First-principles data

F6FeHg3 [R-3, #148]
functional: r2SCAN+U
calculated energy band gap: 2.74 eV

CaLi3N3V [C2/m, #12]
functional: hybrid DFT (HSE06)
calculated energy band gap: 1.37 eV

Fe2NiO6V [Pc, #7]
functional: DFT (r2SCAN)
calculated energy band gap: 0.60 eV

Co4Mn2SiTi [P4/mmm, #123]
functional: DFT (r2SCAN)
calculated energy band gap: 0.00 eV